Task: estimate the r²SCAN+rVV10, from the Fermi surface result for Ba$_{3}$Sb (C2/m, #12).
Answer: mean plasma frequency 0.71 eV